According to r2SCAN+rVV10, W(CO)6 adsorbed on Si(111), with one H on each top Si atom (coverage 0.87 per nm², intact) has a shortest nonbonded distance from W of the adsorbed species to H of the substrate surface of 3.71 angstrom.

According to DFT-PBEsol, a random distribution of H on the N sublattice of ZrN (Fm-3m, #225) (6% of N sites, equivalent to 2.9 per 100 total lattice sites) has a ρ of 7.34 g/cc and a volumetric strain with respect to the ideal crystal with an equal number of sites (error bar of at least 0.5 percentage points) of 0.1 %.

According to DFT-r2SCAN, the O atom (of those within 4 Å) whose 1s level changes most at an O vacancy (charge 0) in amorphous mixed oxide of indium, gallium and zinc in the atomic proportions 3:1:2 (remark: such values missed their lab check; a learned potential made the glass; some sites may ionize in a larger cell; some sites include a lasting rearrangement of the glass) has an unsigned ¹⁷O QCC (C_Q), avg. of 18 sites of 3.09 MHz, a minimum magnitude of the ¹⁷O quadrupolar coupling constant C_Q over 18 sites of 0.30 MHz, a max abs(C_Q) of ¹⁷O over 18 sites of 6.06 MHz, a variability (1 SD) in the magnitude of the ¹⁷O QCC (C_Q) across 18 sites of 1.36 MHz, an average magnitude of C_Q = e²qQ/h for ¹⁷O over the 3 sites with a bonding environment of 3 In and 1 Zn of 1.70 MHz and a size of the quadrupole coupling C_Q of ¹⁷O (mean over the 3 sites where it's bonded to 1 In, 1 Ga and 2 Zn) of 3.01 MHz.

According to r2SCAN+rVV10, a substrate-free TiO2 film (tetragonal rutile, P42/mnm) with (101) orientation and 6 layers of cations (zero adsorbate coverage) (remark: not checked against measurements) has an average bond length in cation layer 1 from the surface (averaged over both surfaces) of 1.877 angstrom, an average bond length in cation layer 2 from the surface (averaged over both surfaces) of 1.942 angstrom and an average bond length in cation layer 3 from the surface (averaged over both surfaces) of 1.950 angstrom.

According to HSE06 on r2SCAN geometries, an O atom (bonded to 1 In, 2 Ga and 1 Zn at 1.90 to 2.47 Å) in a-InGaZnO4 cooled at a rate of 270 × 10¹² K/s (no defects, quench #1) (remark: such values missed their lab check; a learned potential made the glass) has a ¹⁷O QCC (C_Q) of 2.80 MHz.

At the transition-state theory on r2SCAN+rVV10 level, the reaction Hf(NMe2)4 → C8H23HfN4* + H* (by C-H scission; Hf(NMe2)4 = tetrakis(dimethylamido)hafnium) at a full inhibitor layer of methanesulfonic acid (bound by MeSO3H → CH3SO3* + ½ H2; 5.4 per nm²) on Cu(111) (clean surface) (surface cell area 1.48 nm², p = 10 Pa) (remark: not checked against measurements; an inhibitor lifts off the surface, over an unknown barrier; an unconfirmed saddle; includes a rearrangement of the surface; the inhibitors move aside, over an unknown barrier; the reference layer relaxed to a lower form; with estimated vibrations) shows an activation energy for reaction out of the adsorbed state from the Arrhenius equation at 250 °C of 1.08 eV, a lg(A/s⁻¹) for the forward reaction of the adsorbed reactant, T = 250 °C of 9.9, a log k (base 10, k in s⁻¹) for the surface reaction from the adsorbed state at 250 °C of -0.5, a log10 of the reverse rate constant in s⁻¹ at 250 °C of -4.4 and a log10 of the reactive sticking coefficient at 250 °C of -14.6.

At the r2SCAN+rVV10 level, a surface Ru atom (bonded to H, O and 9 Ru; 1.1 Å below the adsorbate-free surface's top heavy atom; one of 2 alike) beside reacted H2Se (split into HSe (on Ru) and H (on Ru)) on Ru(0001), with a quarter layer of O in hcp hollows (2×2) (coverage 0.99 per nm²) (remark: other products may be lower) shows a bonded Ru–H distance of 1.85 angstrom, a bonded Ru–O distance of 2.01 angstrom, a length of the shortest ruthenium–ruthenium bond of 2.55 angstrom and a maximum bond distance r_max(Ru–Ru) of 2.85 angstrom.

According to r2SCAN + Boltzmann transport, epsilon1-Cu3Ge (Pmmn, #59) (axes labelled so that a is shorter than b) (remark: this method missed its lab check) has an electron mean free path λ along a at 295 K, from the ρλ product and the phonon-limited resistivity of 14.0 nm, a λ_b at 295 K, electron mean free path from (ρλ)_b/ρ_ph,b of 12.3 nm, a phonon-limited electron mean free path at 295 K along the c axis, calculated as ρλ divided by the phonon-limited resistivity of 12.0 nm, a current-weighted electron MFP along a at 295 K of 14.6 nm, a λ_e along b (current-weighted, T = 295 K) of 12.8 nm and a λ_e along c (current-weighted, T = 295 K) of 12.6 nm.